DFT (PBEsol) gives the (001) platinum disulfide surface (Pnnm, orthorhombic) (film thickness 9.2 Å) an electronic DOS in a window of about ±0.2 eV centered on the Fermi energy of 0.513 states/eV per atom.